r2SCAN+rVV10 predicts that an unsupported 6-cation-layer (100) slab cleaved from ferroelectric o-Hf0.5Zr0.5O2 (Pca21) (polar axis c, Hf and Zr in alternate planes, 1×2 cell, bare, doped with 2 Gd for Hf and 1 O vacancy per 51 Å² cell, dopants in the outermost cation layer at the face with the lower vacuum level before doping) (remark: this method missed its lab check; the doped film is only metastable; the doped film is only metastable with the dopants in the middle) has a dopant segregation energy relative to the middle of the slab (negative = favorable) of -0.608 eV per Gd.
LDA on r2SCAN+rVV10 geometries predicts that an M-phase (P21/c) HfO2 (-111) film with 6 layers of metal ions and vacuum on both sides (Hf-site Gd doping in the second metal layer, 2 Gd and 1 vacant O site per 44 Å² of film, uncapped) (remark: the same calculation in r2SCAN+rVV10 missed its lab check) has a dopant segregation energy relative to the middle of the slab (negative = favorable) of -0.404 eV per Gd.